formula; symmetry; functional; result; experimental value
Pr3TaO4I6; P6_3/m; r2SCAN+rVV10; "density 6.13 g/cm^3; decomposition energy ΔEd (compound minus competing phases) 41 meV/atom"; -
ZrMoN2; R-3m; r2SCAN meta-GGA; "density 8.10 g/cm^3; decomposition energy ΔEd (compound minus competing phases) 218 meV/atom; energy of cohesion 6.28 eV/atom; density of states at the Fermi level 0.50 per eV per atom"; -
Ti2Mn; I4/mmm; r2SCAN meta-GGA; "density 5.66 g/cm^3; decomposition energy ΔEd (compound minus competing phases) 25 meV/atom; energy of cohesion 4.26 eV/atom; density of states at the Fermi level 0.68 per eV per atom"; -
Cr3Pd13; Amm2; r2SCAN meta-GGA; "density 10.80 g/cm^3; decomposition energy ΔEd (compound minus competing phases) 11 meV/atom; energy of cohesion 4.09 eV/atom; density of states at the Fermi level 1.26 per eV per atom"; -
Cs3AuPb4; Pmmn; r2SCAN meta-GGA; "density 6.47 g/cm^3; decomposition energy ΔEd (compound minus competing phases) -33 meV/atom; energy of cohesion 2.49 eV/atom"; -
delafossite CuGaO2; R-3m; r2SCAN+rVV10; "density 6.36 g/cm^3; decomposition energy ΔEd (compound minus competing phases) -10 meV/atom; energy of cohesion 4.77 eV/atom"; density = 6.034 g/cm³ (X-ray)
Mo; Im-3m; r2SCAN meta-GGA; "density 10.18 g/cm^3; decomposition energy ΔEd (compound minus competing phases) -2 meV/atom; energy of cohesion 5.62 eV/atom; density of states at the Fermi level 0.55 per eV per atom"; density = 10.2 g/cm³ (bcc, 298 K), cohesive energy = 6.88 eV per atom (heat of sublimation)
CaAg4Al2; I4/mmm; r2SCAN meta-GGA; "density 6.73 g/cm^3; decomposition energy ΔEd (compound minus competing phases) 14 meV/atom; energy of cohesion 3.19 eV/atom; density of states at the Fermi level 0.29 per eV per atom"; -